Simulation summary

Q: What does r2SCAN+rVV10 give for Ni_Si (14-fold site) in Si₄TaTi (No. 22) (substitution level 1/24)?
A: The density of states within about 0.4 eV of the Fermi energy is 0.320 states/eV per atom.

Task: estimate the DFT-PBEsol result for L12 Pt3Fe (Pm-3m) (remark: not the ground state; doubtful).
Answer: density of states within about 0.4 eV of the Fermi energy 1.022 states/eV per atom and DOS spin polarization near EF -33.84 %

Task: estimate the DFT-PBEsol result for As substituting for P (next to 4 Ir, 2 Ru and 3 Sc) in Sc3RuIr2P3 (Amm2) (8.33% As).
Answer: density of states within about 0.4 eV of the Fermi energy 0.463 states/eV per atom

Task: estimate the revPBE result for Hf_La (5-fold site) in BiLa₂ (No. 139) (substitution level 1/20).
Answer: density of states within about 0.4 eV of the Fermi energy 1.139 states/eV per atom

Task: estimate the PBE+D3 result for Rb_Ba in Al₄Ba (No. 71) (-3% equibiaxial strain parallel to (100), Rb doping level 20%).
Answer: density of states within about 0.4 eV of the Fermi energy 0.291 states/eV per atom

Task: estimate the r2SCAN+rVV10 result for Ca2Cu6P5 (I4/mmm).
Answer: density of states within about 0.4 eV of the Fermi energy 0.189 states/eV per atom

Task: estimate the DFT (r2SCAN) result for GeSn (No. 160).
Answer: density of states within about 0.4 eV of the Fermi energy 0.132 states/eV per atom

Task: estimate the DFT (r2SCAN) result for Pt_Al⁰ (13-fold site) in Al₄Ni₃Pt (No. 123) (32 atoms/cell).
Answer: density of states within about 0.4 eV of the Fermi energy 0.433 states/eV per atom